First-principles data

| compound | system | method | remark | segregation energy from its most stable site in bulk Ir (negative if bound) (most stable site) [eV] |
|---|---|---|---|---|
| Al at the Σ11 (113)[11̄0] STGB in fcc Ir | solute coverage of 1.17 nm⁻² | DFT (r2SCAN) | this method missed its lab check | -0.21 |